Calculated properties

formula  symmetry  case  theory  remark  result
alpha-Al2O3  R-3c  As on Al's site, net spin 0 μB at charge -2 and 1 μB at charge -3  DD-r²SCAN  one charge is never the lowest (negative U); the carrier changes its orbital on the way; from an extrapolated curve; such barriers missed their lab check, and real ones can be far lower  classical electron trapping barrier from configuration-coordinate potential energy curves, defect charge -2 before capture 0.07 eV
rutile TiO2  P42/mnm  Rh on Ti's site, net spin 3 μB at charge +2 and 2 μB at charge +1  DFT-r2SCAN  depends on the cell's size; such barriers missed their lab check, and real ones can be far lower  classical electron trapping barrier from configuration-coordinate potential energy curves, defect charge +2 before capture 0.90 eV